Computed values

With DFT-r2SCAN, we obtain for Sn4Ni3(0 0 1) surface in C2/m (Ni-terminated, with Sn beneath) a WF of 4.37 eV.